transition-state theory on RPBE with r²SCAN+rVV10's prefactor predicts that an Al monomer at a close-packed step on Ag(100) (remark: the same calculation in r2SCAN+rVV10 missed its lab check on barriers) has a rate per path of hopping on the terrace (25 °C) of 2000 s⁻¹, a rate per path of hopping on the terrace (100 °C) of 160000 s⁻¹, a rate per path of hopping on the terrace (250 °C) of 2.5e+07 s⁻¹ and a rate per path of hopping on the terrace (400 °C) of 4e+08 s⁻¹.